formula; space group; system; theory; remark; result
AcCd2BiO6; R3; R3 order with 50% unlike pairs; HSE06; -; energy relative to the R3 ordering with 71% unlike pairs -0.061 meV/atom
Bi₂Se; P3̄m1, No. 164; +1.5% shear deformation between [112̄0] and [11̄00]; rev-vdW-DF2; doubtful: the k-mesh, or the interpolation on it, may be too coarse; "strain energy Es 0.595 meV/atom; shearing stress (τ) 0.383 GPa"
EuNi₄Sb₂; I4/mcm, No. 140; -; GGA-PBEsol; -; lowest ω_opt(Γ) (< 0 if imaginary) 55.43 cm⁻¹
LaYAl₂O₆; Imm2, No. 44; -; GW (G0W0@PBE); -; computed lowest direct band-gap energy E_dir 5.981 eV
Mn₃Ir; Pm3̄m, No. 221; -; BEEF-vdW; doubtful: the cell is unstable against strain in DFT; "Voigt–Reuss–Hill shear modulus 163.1 GPa; Young's modulus (Voigt–Reuss–Hill average) 402.0 GPa; C11 400.7 GPa; C12 174.8 GPa; C44 208.7 GPa; Poisson's ratio (Hill) 0.232"
Cr₃Au₇; C2/m, No. 12; -; MACE-MPA-0 (machine-learned potential); not the ground state; E_f 0.11 eV/atom
Pd₃Cd; Pm3̄m, No. 221; -; LDA; -; incompressibility 189 GPa
ZrNbSi2Bi2; P4mm; -1.2% uniaxial strain along [001]; PET-MAD-S 1.6 (machine-learned potential); -; volume 20.5 Å³/atom
HfPtS₃Te; P3m1, No. 156; keeping the HfSnS₃Te lattice; rev-vdW-DF2; -; computed lowest direct band-gap energy E_dir 0.921 eV
Cr₄Mg; I4/m, No. 87; -; PET-OMat-S (machine-learned potential); without LO-TO splitting; maximum zone-center phonon frequency (no LO-TO splitting) 368 cm⁻¹
BaMgAsH; P4/nmm, No. 129; -; HSE06; -; volume 23.0 Å³/atom
TaV₃Cu₂; Pm, No. 6; -; GGA-PBEsol; -; volume 13.3 Å³/atom
Sc2STe2; R-3m; -; HSE06; -; computed lowest direct band-gap energy E_dir 1.531 eV
GeC (germanium carbide); P6₃/mmc, No. 194; -; rev-vdW-DF2; -; E_f 0.81 eV/atom
Mg₃LiAg₂; P4/mmm, No. 123; -; r²SCAN; -; "reflectivity R(λ = 589 nm) 58.93 %; real refractive index (589 nm) 2.262; optical extinction coefficient at a wavelength of 589 nm 3.375; real refractive index (193 nm) 0.464; optical extinction coefficient at a wavelength of 193 nm 1.321"
Sr₂ZrPtO₆; I4/m, No. 87; -; GGA-PBEsol; -; lowest ω_opt(Γ) (< 0 if imaginary) -61.68 cm⁻¹
YSc₂As₃; I4/mmm, No. 139; -; r²SCAN; -; E_f -1.65 eV/atom
Zr₃Nb₃Ge₂Si; P6̄2m, No. 189; -; r²SCAN; -; mean density of states in a window of roughly ±0.2 eV centred on EF 0.615 states/eV per atom
NaSrSb; P6₃/mmc, No. 194; [11̄00] axis strained uniaxially by -0.5%; PET-MAD-S 1.6 (machine-learned potential); -; "strain energy Es -0.039 meV/atom; longitudinal stress in uniaxial tension (+) or compression (−) 0.028 GPa"
Sc₂CuIn₃; P3m1, No. 156; -; HSE06; -; lowest ω_opt(Γ) (< 0 if imaginary) 82.99 cm⁻¹
Ir2AgCuAl2; P4mm; -; PET-OMat-S (machine-learned potential); without LO-TO splitting; maximum zone-center phonon frequency (no LO-TO splitting) 337 cm⁻¹
LaCuSb₂O₇Cl; P4/mmm, No. 123; P = 6 GPa; r²SCAN; -; computed electronic band gap 0.00 eV
C₆H₁₂N₂O₄; P1̄, No. 2; P = 4 GPa; LC-ωPBE; -; computed electronic band gap 10.35 eV
GeSiC₃; Imm2, No. 44; P = 7.5 GPa; PET-OMat-S (machine-learned potential); -; volume 9.8 Å³/atom